First-principles data

* CoAs2 (Pnnm), r2SCAN structure, axes c < a < b: HSE06 ballistic conductance per unit area across the (111) plane 0.409 ×10¹⁵ S/m²
* Sr5Sn3 (I4/mcm), r2SCAN structure: HSE06 (remark: the structure isn't fully relaxed; its Fermi surface is small, so slight doping could change this greatly) ballistic conductance per unit area across the (001) plane 0.0127 ×10¹⁵ S/m², ballistic conductance per unit area across the (100) plane 0.0103 ×10¹⁵ S/m², ballistic conductance per unit area across the (110) plane 0.0106 ×10¹⁵ S/m², ballistic conductance per unit area across the (101) plane 0.0110 ×10¹⁵ S/m², ballistic conductance per unit area across the (111) plane 0.0109 ×10¹⁵ S/m²
* TaSiAs (P4/nmm, #129), r2SCAN-relaxed structure: HSE06 ballistic conductance per unit area across the (001) plane 0.229 ×10¹⁵ S/m², ballistic conductance per unit area across the (100) plane 0.234 ×10¹⁵ S/m², ballistic conductance per unit area across the (110) plane 0.228 ×10¹⁵ S/m², ballistic conductance per unit area across the (101) plane 0.242 ×10¹⁵ S/m², ballistic conductance per unit area across the (111) plane 0.237 ×10¹⁵ S/m²
* LuPd2Si (Pnma, #62), r2SCAN-relaxed structure, c < b < a: r2SCAN ballistic conductance per unit area across the (111) plane 0.251 ×10¹⁵ S/m²
* Ba3Ga2Al3 (P63/mmc, #194), r2SCAN-relaxed structure: r²SCAN+SOC ballistic conductance per unit area across the (0001) plane 0.223 ×10¹⁵ S/m², ballistic conductance per unit area across the (10-10) plane 0.228 ×10¹⁵ S/m², ballistic conductance per unit area across the (11-20) plane 0.229 ×10¹⁵ S/m², ballistic conductance per unit area across the (10-11) plane 0.237 ×10¹⁵ S/m²
* L21 Ni2ScAl, r2SCAN-relaxed structure: PBEsol ballistic conductance per unit area across the (001) plane 0.711 ×10¹⁵ S/m², ballistic conductance per unit area across the (110) plane 0.844 ×10¹⁵ S/m², ballistic conductance per unit area across the (111) plane 0.929 ×10¹⁵ S/m²
* zirconium ruthenium phosphide (ZrRuP) (Pnma, #62), relaxed using the r2SCAN functional, b the shortest axis and c the longest: PBEsol ballistic conductance per unit area across the (111) plane 0.428 ×10¹⁵ S/m²
* Ag (Fm-3m), r2SCAN structure: r2SCAN ballistic conductance per unit area across the (001) plane 0.856 ×10¹⁵ S/m², ballistic conductance per unit area across the (110) plane 0.907 ×10¹⁵ S/m², ballistic conductance per unit area across the (111) plane 0.865 ×10¹⁵ S/m²
* full-Heusler Ni2ZrSn, r2SCAN-relaxed structure: PBEsol ballistic conductance per unit area across the (001) plane 0.535 ×10¹⁵ S/m², ballistic conductance per unit area across the (110) plane 0.548 ×10¹⁵ S/m², ballistic conductance per unit area across the (111) plane 0.573 ×10¹⁵ S/m²
* Pd5CdP (P4/mmm), r2SCAN structure: HSE06 ballistic conductance per unit area across the (001) plane 0.478 ×10¹⁵ S/m², ballistic conductance per unit area across the (100) plane 0.399 ×10¹⁵ S/m², ballistic conductance per unit area across the (110) plane 0.434 ×10¹⁵ S/m², ballistic conductance per unit area across the (101) plane 0.450 ×10¹⁵ S/m², ballistic conductance per unit area across the (111) plane 0.456 ×10¹⁵ S/m²
* HfCuSi2 (P4/nmm, #129), r2SCAN-relaxed structure: PBEsol ballistic conductance per unit area across the (001) plane 0.404 ×10¹⁵ S/m², ballistic conductance per unit area across the (100) plane 0.556 ×10¹⁵ S/m², ballistic conductance per unit area across the (110) plane 0.511 ×10¹⁵ S/m², ballistic conductance per unit area across the (101) plane 0.545 ×10¹⁵ S/m², ballistic conductance per unit area across the (111) plane 0.512 ×10¹⁵ S/m²
* Li2Ga (Cmcm, #63), r2SCAN cell and atomic positions, with b > a > c: PBEsol ballistic conductance per unit area across the (111) plane 0.508 ×10¹⁵ S/m²
* palladium(II) selenide (PdSe) (P42/m, #84), r2SCAN-relaxed structure: LAK (remark: its Fermi surface is small, so slight doping could change this greatly; it has a gap, or nearly one, in some functional, so may be no metal) ballistic conductance per unit area across the (001) plane 0.00729 ×10¹⁵ S/m², ballistic conductance per unit area across the (100) plane 0.00644 ×10¹⁵ S/m², ballistic conductance per unit area across the (110) plane 0.00645 ×10¹⁵ S/m², ballistic conductance per unit area across the (101) plane 0.00676 ×10¹⁵ S/m², ballistic conductance per unit area across the (111) plane 0.00663 ×10¹⁵ S/m²
* RuSb (Pnma, #62): LAK (remark: not checked against measurements) ballistic conductance per unit area across the (111) plane 0.654 ×10¹⁵ S/m², orientation-averaged ballistic conductance per unit area 0.600 ×10¹⁵ S/m²
* CrB-type calcium monosilicide (Cmcm, #63), r2SCAN cell and atomic positions, with b > a > c: r2SCAN ballistic conductance per unit area across the (111) plane 0.273 ×10¹⁵ S/m²
* Mg (Im-3m), r2SCAN structure: HSE06 (remark: the lattice has imaginary phonons at 295 K in one or more functionals) ballistic conductance per unit area across the (001) plane 0.845 ×10¹⁵ S/m², ballistic conductance per unit area across the (110) plane 0.863 ×10¹⁵ S/m², ballistic conductance per unit area across the (111) plane 0.873 ×10¹⁵ S/m²
* CaIr2B2 (Fddd, #70), crystal structure from r²SCAN, cell edges a, b, c in order of increasing length: HSE06 ballistic conductance per unit area across the (111) plane 0.145 ×10¹⁵ S/m²
* Sc3Ni2Si3 (Cmcm, #63), crystal structure from r²SCAN, cell edges a, b, c in order of increasing length: r2SCAN ballistic conductance per unit area across the (111) plane 0.297 ×10¹⁵ S/m²
* trinickel silicide (Ni3Si) (Pm-3m, #221), r2SCAN-relaxed structure: r2SCAN ballistic conductance per unit area across the (001) plane 0.283 ×10¹⁵ S/m², ballistic conductance per unit area across the (110) plane 0.317 ×10¹⁵ S/m², ballistic conductance per unit area across the (111) plane 0.320 ×10¹⁵ S/m²
* Y3Rh2Si3 (Cmcm, #63), crystal structure from r²SCAN, cell edges a, b, c in order of increasing length: r2SCAN ballistic conductance per unit area across the (111) plane 0.318 ×10¹⁵ S/m²
* YAuPb (F-43m), r2SCAN structure: r²SCAN+SOC (remark: its Fermi surface is small, so slight doping could change this greatly; it has a gap, or nearly one, in some functional, so may be no metal) ballistic conductance per unit area across the (001) plane 0.0209 ×10¹⁵ S/m², ballistic conductance per unit area across the (110) plane 0.0233 ×10¹⁵ S/m², ballistic conductance per unit area across the (111) plane 0.0247 ×10¹⁵ S/m²
* PtTl2 (I4/mcm, #140), r2SCAN-relaxed structure: LAK ballistic conductance per unit area across the (001) plane 0.396 ×10¹⁵ S/m², ballistic conductance per unit area across the (100) plane 0.488 ×10¹⁵ S/m², ballistic conductance per unit area across the (110) plane 0.466 ×10¹⁵ S/m², ballistic conductance per unit area across the (101) plane 0.418 ×10¹⁵ S/m², ballistic conductance per unit area across the (111) plane 0.439 ×10¹⁵ S/m²
* LuNiSn (Pnma), r2SCAN structure, axes b < a < c: PBEsol ballistic conductance per unit area across the (001) plane 0.344 ×10¹⁵ S/m², ballistic conductance per unit area across the (100) plane 0.415 ×10¹⁵ S/m², ballistic conductance per unit area across the (010) plane 0.542 ×10¹⁵ S/m², ballistic conductance per unit area across the (110) plane 0.504 ×10¹⁵ S/m², ballistic conductance per unit area across the (101) plane 0.390 ×10¹⁵ S/m², ballistic conductance per unit area across the (011) plane 0.508 ×10¹⁵ S/m²
* bcc strontium, r2SCAN-relaxed structure: r2SCAN ballistic conductance per unit area across the (001) plane 0.297 ×10¹⁵ S/m², ballistic conductance per unit area across the (110) plane 0.284 ×10¹⁵ S/m², ballistic conductance per unit area across the (111) plane 0.282 ×10¹⁵ S/m²